DFT results

Compound  Space group  Case  Method  Remark  Result
KNaPdAs2  Cmcm  -  HSE  -  calculated band gap 1.4 eV
AgBiF4  P4/mmm  -  PET-MAD-S 1.6 (machine-learned potential)  -  shear modulus (Hill average) 30.00 GPa; Young's modulus (Hill average) 80.12 GPa; elastic constant C11 149.8 GPa; elastic constant C12 63.70 GPa; elastic constant C13 51.62 GPa; elastic constant C33 109.0 GPa
A15 Nb3Pt  Pm-3n  -  OFR2  doubtful: the average over energy may be far from the value at the Fermi level itself, and can even change the other way  density of states within about 0.4 eV of the Fermi level 1.096 states/eV per atom
ordered Ga2S2Te0.75Se0.25  Pmm2  -  r²SCAN  -  mean electron effective mass 0.46 electron masses
Pt2Te3  C2/m  substitutional Ge on the Pt site (next to 3 Pt and 3 Te), site fraction 1/12  r2SCAN+SOC  doubtful: it includes the strain energy of another functional's geometry  substitution energy 1.3 eV
VMo11  Immm  (001) surface, thickness t = 13.2 Å  HSE  -  calculated band gap 0.0 eV
2H-AgNiO2  P63/mmc  substitutional Mg on the Ag site, site fraction 1/8  HSE12  -  net spin moment of the cell 9 μB; largest spin moment on one atom 1.635 μB
CsLaTe2  P63/mmc  substitutional Bi on the Te site, 6.25% Bi doping  GGA-PBEsol  doubtful: the moment doesn't fit the electron count, so bands are partly filled on this k-mesh  net spin moment of the cell 0.779 μB; largest spin moment on one atom 0.325 μB
Cs5AgBr4  I4/mmm  (110) surface, thickness t = 3.6 Å  GGA-PBEsol  -  electron affinity 1.3 eV
TiPd2Zn  I4/mmm  substitutional Cd on the Zn site, 20% Cd doping  r²SCAN  -  lattice constant a 3.982 Å; lattice constant c 7.477 Å; mean distance from the doped site to its 12 nearest neighbours 2.804 Å; change in volume per atom 1.972 %
ordered In0.5Al0.5P0.5Sb0.5  P3m1  neutral antisite P on the Sb sublattice, 36-atom host supercell, chemical potentials taken from the elemental phases  optB88-vdW  doubtful: it includes the strain energy of another functional's geometry  formation energy -1.0 eV
Sr3FeCu2O9  P-3  neutral vacancy on the Sr sublattice (site 1 of 2), simulation box of 45 atoms  PBEsol+DMFT  -  largest lasting moment of a d shell in the paramagnet 2.961 μB; largest instantaneous moment of a d shell 3.219 μB
Rb2PdN2O4Cl2  Cmce  neutral Cu interstitial, simulation box of 44 atoms  GGA-PBEsol  doubtful: the cell isn't fully relaxed  net spin moment of the cell 1 μB; largest spin moment on one atom 0.203 μB
PtSeS  P3m1  -  PET-OMat-S (machine-learned potential)  doubtful: it includes the strain energy of another functional's geometry  energy of mixing from PtS2 and PtSe2 in the P-3m1 structure 17.89 meV/atom
Mg3La4Ge  P4/mmm  (110) surface, thickness t = 5.6 Å  HSE  -  work function 3.3 eV
demicheleite-(Br) (BiSBr)  -  substitutional Se on the Br site, site fraction 1/8  PBE0@PBE  -  calculated gap between filled and empty levels 1.634 eV; net spin moment of the cell 1 μB; largest spin moment on one atom 0.316 μB